Crystal  Symmetry  Functional  Result
CaCrMgNaO₁₂Si₄  C2, monoclinic  r²SCAN+U  m*_DOS (electrons) 4.0 mₑ; conduction-band effective DOS at 300 K 2e+20 cm^-3; energy difference from the first conduction band to the next with the same spin 0.23 eV; energy offset to the CBM of the other spin channel 1.12 eV; hole effective mass m_h* 17 mₑ; valence-band density-of-states effective mass 11 mₑ
Li2Ti2Pt2GaAl  P-4m2  DFT (r2SCAN)  m*_DOS (electrons) 1.0 mₑ; conduction-band effective DOS at 300 K 2.5e+19 cm^-3; energy of the next conduction band above the lowest one 0.06 eV; hole effective mass m_h* 1.4 mₑ; valence-band density-of-states effective mass 5.2 mₑ; valence-band effective DOS at 300 K 3e+20 cm^-3
BaSrHgSn  F-43m  DFT (r2SCAN)  m*_DOS (electrons) 0.93 mₑ; conduction-band effective DOS at 300 K 2.3e+19 cm^-3; energy of the next conduction band above the lowest one 0.87 eV; hole effective mass m_h* 0.24 mₑ; valence-band density-of-states effective mass 1.4 mₑ; valence-band effective DOS at 300 K 4e+19 cm^-3
lithium thallium zirconium selenide LiTlZrSe₃  P2₁/m, monoclinic  r²SCAN+rVV10  m*_DOS (electrons) 3.9 mₑ; conduction-band effective DOS at 300 K 1.9e+20 cm^-3; energy of the next conduction band above the lowest one 0.16 eV; hole effective mass m_h* 0.70 mₑ; valence-band density-of-states effective mass 0.77 mₑ; valence-band effective DOS at 300 K 1.7e+19 cm^-3